First-principles data

[DFT (r2SCAN)] Zr4C3P (P6_3/mmc, #194): lattice parameter along the a axis = 3.403 Å, length of lattice vector c = 23.00 Å